Simulation summary

formula  space group  system  method  remark  largest long-lived d-shell local moment in the paramagnetic state [Bohr magnetons]  largest instantaneous d-shell moment m_inst [Bohr magnetons]
Ni5Cu4  I4/mmm  -  PBEsol+DMFT  -  0.284  1.012
β-nickel(II) oxalate  -  Co_Ni defect, 1/4 substitution  PBEsol+DMFT  not the ground state  2.877  2.900